Simulation summary

Task: estimate the r2SCAN meta-GGA result for MnCo2Ga3 (P4/mmm).
Answer: mean atomic volume 12.4 A^3/atom

Q: What does r2SCAN meta-GGA give for cubic MnZn6 (Fm-3m)?
A: The CIE L* is 85, the color coordinate a* is 0.00, the color parameter b* is 1 and the chroma C* is 1.

Q: What does r²SCAN+rVV10 give for monoclinic Ag2Sc2NpSe6 (C2/m)?
A: The hole effective mass at 5° from the c axis is 0.57 m_0, the hole effective mass at 5° from the normal to the bc plane is 0.75 m_0 and the hole effective mass along b is 1.6 m_0.

Task: estimate the r2SCAN meta-GGA result for orthorhombic CsBrF2 (Pnma).
Answer: density of states effective mass for electrons 5.1 m_0, conduction band effective density of states Nc at 300 K 2.9e+20 cm⁻³, energy difference between the first and second conduction bands 0.00 eV, mh 18 m_0, DOS effective mass m*_DOS (holes) 13 m_0 and effective density of states for holes at T = 300 K 1.2e+21 cm⁻³

Q: What does r²SCAN+rVV10 give for hexagonal CeGdH2Br4 (P-6m2)?
A: The Gd-site Vzz is 9.83 ×10²¹ V/m², the asymmetry parameter of the electric field gradient at Gd is 0.06, the Gd quadrupolar coupling magnitude is 302 MHz and the highest zero-field quadrupole resonance frequency of the Gd nuclei is 151 MHz.

Q: What does r²SCAN+rVV10 give for orthorhombic In2Ga3As3S3 (Pmm2)?
A: The In-site Vzz is -9.83 ×10²¹ V/m², the asymmetry parameter of the electric field gradient at In is 0.37, the In quadrupolar coupling magnitude is 183 MHz and the highest zero-field quadrupole resonance frequency of the In nuclei is 30.2 MHz.

Q: What does r2SCAN meta-GGA give for orthorhombic Ni2SeS (Cmm2) (remark: metallic, and in good metals electrons carry most of the heat)?
A: The bulk modulus divided by modulus of rigidity is 2.24, the longitudinal acoustic velocity is 3.73 km/s, the transverse elastic wave velocity vt is 1.97 km/s, the Debye-averaged speed of sound is 2.21 km/s, the Debye characteristic temperature is 254 K and the minimum lattice thermal conductivity is 0.64 W m-1 K-1.

Q: What does r2SCAN meta-GGA give for Sc2OSe2 (Ibam)?
A: The density of states effective mass for electrons is 0.61 m_0, the conduction band effective density of states Nc at 300 K is 1.2e+19 cm⁻³, the energy difference between the first and second conduction bands is 1.31 eV, the mh is 0.33 m_0, the DOS effective mass m*_DOS (holes) is 0.35 m_0 and the effective density of states for holes at T = 300 K is 5.3e+18 cm⁻³.

Q: What does r²SCAN shifted to the HSE06 gap give for monoclinic K4AmO4 (C2/m)?
A: The long-wavelength index of refraction is 1.91, the electronic contribution to the dielectric constant is 3.63, the refractive index n (λ = 589 nm) is 1.89, the long-wavelength birefringence is 0.216, the double refraction for 589 nm light is 0.161 and the lowest photon energy with direct absorption coefficient α_dir ≥ 1 μm⁻¹ is 1.47 eV.

Task: estimate the r²SCAN+rVV10 result for monoclinic C6H2BrF3 (Pc).
Answer: fluorine 2p occupation number per atom 5.3 and centre of gravity of the occupied F 2p states with respect to the top of the valence band -5.88 eV

Task: estimate the r²SCAN+U result for PbNiTeO6 (P-31c).
Answer: shortest Te–O distance 1.94 Å, shortest Ni–O distance 2.15 Å and shortest Pb–O distance 2.17 Å

Q: What does r2SCAN meta-GGA give for rhombohedral Mg4PtAu2 (R-3m)?
A: The platinum 5d occupation number per atom is 9.5, the occupied Pt 5d band center relative to the Fermi level is -3.14 eV, the gold 5d occupation number per atom is 9.8 and the occupied Au 5d band center relative to the Fermi level is -5.16 eV.

Q: What does r2SCAN meta-GGA give for orthorhombic YNiIn (Pnma)?
A: The free-carrier plasma frequency is 3.34 eV, the RMS Fermi velocity is 3.81 ×10⁵ m/s, the ρ0λ product is 18.1 ×10⁻¹⁶ Ω m², the minimum plasma frequency is 2.72 eV, the highest plasma frequency ωp in any direction is 3.69 eV and the resistivity scaling figure of merit ρλ for the best axis is 15.2 ×10⁻¹⁶ Ω m².

Q: What does r2SCAN meta-GGA give for monoclinic SrYAgS3 (C2/m)?
A: The bandgap pressure coefficient αP is -51.2 meV/GPa, the computed slope of Eg versus the natural logarithm of volume is 3.26 eV, the computed hydrostatic deformation potential of the lowest direct gap (dE/d ln V) is 3.19 eV and the bulk modulus is 63.6 GPa.

Q: What does r²SCAN+U give for rhombohedral SrCo(SeO4)2 (R-3)?
A: The bandgap pressure coefficient αP is 4.6 meV/GPa, the computed slope of Eg versus the natural logarithm of volume is -0.27 eV, the computed hydrostatic deformation potential of the lowest direct gap (dE/d ln V) is 0.26 eV, the log-log slope of magnetic moment versus volume is -0.01 and the bulk modulus is 58.3 GPa.

Q: What does r²SCAN+rVV10 give for C9H18AgClN6S3 (R3c)?
A: The Cl-site Vzz is 2.02 ×10²¹ V/m², the asymmetry parameter of the electric field gradient at Cl is 0.00, the Cl quadrupolar coupling magnitude is 3.99 MHz and the highest zero-field quadrupole resonance frequency of the Cl nuclei is 2.00 MHz.

Task: estimate the HSE06 hybrid DFT result for orthorhombic C2O2Cl2 (Pbca).
Answer: computed VBM–CBM gap 4.21 eV

Q: What does r²SCAN+rVV10 give for rhombohedral RbUSeS (R3m)?
A: The Rb-site Vzz is -6.33 ×10²¹ V/m², the asymmetry parameter of the electric field gradient at Rb is 0.00, the Rb quadrupolar coupling magnitude is 20.4 MHz, the highest zero-field quadrupole resonance frequency of the Rb nuclei is 10.2 MHz, the Se-site Vzz is 0.98 ×10²¹ V/m² and the asymmetry parameter of the electric field gradient at Se is 0.00.

Q: What does r2SCAN meta-GGA give for Sc5Si2Sb2 (Cmce)?
A: The ΔEf is -0.98 eV/atom.

Q: What does r2SCAN meta-GGA give for orthorhombic Sr2Ge3 (Cmcm)?
A: The width of the hyperbolic region is 0.11 eV and the interband ε2 averaged over 800–2500 nm is 19.

Q: What does r²SCAN+rVV10 give for tetragonal KPtPS4 (I4/mcm)?
A: The conduction-band effective mass is 0.68 m_0.

Q: What does r2SCAN meta-GGA give for tetragonal Cu2NiGe (I4/mmm)?
A: The unscreened plasma energy of the conduction electrons is 7.08 eV, the smallest principal value of unscreened ħω_p is 5.72 eV, the lowest-energy plasmon is 17.68 eV, the plasmonic figure of merit −ε′/ε″ at 633 nm is 0.70, the solar absorptivity of the opaque material is 31 % and the visible transmittance T_vis at a film thickness of 10 nm is 29 %.

Task: estimate the r2SCAN meta-GGA result for monoclinic PmHoO2Te (P21/m).
Answer: density of states effective mass for electrons 1.0 m_0, conduction band effective density of states Nc at 300 K 2.7e+19 cm⁻³, energy difference between the first and second conduction bands 0.00 eV, mh 0.61 m_0, DOS effective mass m*_DOS (holes) 2.2 m_0 and effective density of states for holes at T = 300 K 8e+19 cm⁻³

Q: What does r2SCAN meta-GGA give for orthorhombic CaIrSi (Pnma)?
A: The G is 59.2 GPa, the E-modulus is 153 GPa, the Poisson's ratio is 0.30, the ρ_calc is 8.10 g/cm³, the bulk modulus is 125 GPa and the universal elastic anisotropy (AU) is 0.44.